Calculations on ScVSi in Pmmn with r2SCAN+rVV10 yield a density of 4.18 g/cm³, an energy above competing phases of 5 meV/atom, a cohesive energy of 5.35 eV/atom and a states at Fermi level of 0.51 per eV per atom. Calculations on K3I2Br in P-3m1 with r2SCAN+rVV10 yield a density of 3.11 g/cm³, an energy above competing phases of 5 meV/atom and a cohesive energy of 2.98 eV/atom. Calculations on a neutral S vacancy in AgZn3GaS5 in P1 (S-rich) with r²SCAN yield a formation energy of 2.9 eV. Calculations on CsCuZrSe3 in Cmcm with r²SCAN yield a formation energy of -1.3 eV/atom. Calculations on Nb2GaC MAX phase with r²SCAN yield a share of the equilibrium shape on {0001} of 10.7 %. With r2SCAN with the RPA's correction, we obtain for a neutral oxygen vacancy (VO) in ScAl(BO3)2 in R-3 an energy of a vacancy of O with the RPA's correction of 7.09 eV. With r²SCAN, we obtain for CoZn3 in P63/mmc a lead of the lowest order, collinear or not, over parallel spins of 68 meV per magnetic atom. With r2SCAN+rVV10, we obtain for CaSnSe2 in I41/amd a bulk modulus of 54 GPa. Calculations on the (201) surface of TaFePd6 in P4/mmm (slab: large) with learned potential, on a structure that it relaxed and DFT didn't yield an adsorption energy of CO by a learned potential, on a structure that it relaxed and DFT didn't of -1.36 eV. Calculations on LiMnSi2O6 in C2/c with r2SCAN+U yield a volume of 10 Å³/atom. Calculations on BaGdO3 in R-3c with HSE06 (remark: the magnetic order is undecided) yield a net magnetic moment of 1.2 μB/atom. Calculations on ordered GaSb0.25As0.75 in P-43m with r2SCAN+rVV10 yield a density of 5.42 g/cm³, an energy above competing phases of 29 meV/atom and a cohesive energy of 3.37 eV/atom.